HSE06 gives SrNb2O4 (Pmm2) a calculated lowest direct bandgap of 2.45 eV and a calculated Eg (with SOC) of 1.83 eV.